DFT results

Formula; System; Functional; Remark; Result
monoclinic HfO2(001) hydroxylated to 7.6 bridged OH groups/nm²; "Sn atom (in C8H25N4Sn; bonded to 4 N, and to 2 O of the surface) of reacted Sn(NMe2)4 (turned into C8H25N4Sn (with H from the slab, on Hf and O)), adsorbate coverage of 0.95 per nm²"; r2SCAN+rVV10; other products may be lower; "shortest Sn–N bond length 2.08 Å; maximum bond distance r_max(Sn–N) 2.26 Å; shortest Sn(adsorbate)–O(surface) bond length 2.13 Å; longest Sn–O(surf) bond length 2.43 Å; height z (z = 0 at the top heavy atom of the adsorbate-free surface) 1.9 Å"
bare TiN(100); "Sn atom (in C6H18N3Sn; bonded to 3 N) of the adsorbed product of the step Sn(NMe2)4 → Sn(NMe2)3* + NMe2*, coverage 0.86 per nm²"; r2SCAN+rVV10; the product may have lower forms; "shortest Sn–N bond length 2.21 Å; maximum bond distance r_max(Sn–N) 2.29 Å; height z (z = 0 at the top heavy atom of the adsorbate-free surface) 3.3 Å"